{"formula": "N₂SiW", "sg": "P3m1", "xc": "DFT (PBEsol)", "near-Fermi-level density of states (DOS, window half-width ≈ 0.2 eV) [states/eV per atom]": 0.089, "Voigt–Reuss–Hill shear modulus [GPa]": 124.2, "E_VRH [GPa]": 327.2, "C11 [GPa]": 447.0, "C12 [GPa]": 285.2, "C13 [GPa]": 169.5}
{"formula": "AlB2-type VB2", "sg": "P6/mmm", "case": "at 10 GPa", "xc": "DFT (r2SCAN)", "near-Fermi-level density of states (DOS, window half-width ≈ 0.2 eV) [states/eV per atom]": 0.361, "average vF [10⁵ m/s]": 5.347}
{"formula": "L12 Ag3Au", "sg": "Pm-3m", "xc": "DFT (PBEsol)", "remark": "doubtful", "near-Fermi-level density of states (DOS, window half-width ≈ 0.2 eV) [states/eV per atom]": 0.315, "average vF [10⁵ m/s]": 10.25}
{"formula": "Pd2AuAgSn", "sg": "P3m1", "case": "on the lattice of Pd2AuInSn", "xc": "r2SCAN+SOC", "near-Fermi-level density of states (DOS, window half-width ≈ 0.2 eV) [states/eV per atom]": 0.394}